4H-CSi (P63mc, no. 186), nearest-neighbor F_i–Cl_C pair, 4H polytype, charge -1, spin 1/2, on the hexagonal site of C, about C1 symmetry, nucleus: Si with 3 C at 1.83 to 1.84 Å, 1 Cl at 2.53 Å and 2 Si at 2.64 Å, with the most spin by DD-PBE0 on HSE06 geometries (remark: the isotropic part lacks core polarization) => isotropic ²⁹Si hyperfine parameter A_iso -78.2 MHz, anisotropic ²⁹Si hyperfine constant b (A∥ = a + 2b) -44.3 MHz
diamond cubic Si (Fd-3m), Au on Si's site next to interstitial Fe, charge +1, spin 1, about Cs symmetry, nucleus: Si with 3 Si at 2.34 to 2.35 Å, 1 Au at 2.48 Å and 1 Fe at 2.85 Å, 2.85 Å from the atom with the most spin by HSE06 (remark: may be spin-contaminated; the isotropic part lacks core polarization) => isotropic ²⁹Si hyperfine parameter A_iso 32.0 MHz, anisotropic ²⁹Si hyperfine constant b (A∥ = a + 2b) 14.4 MHz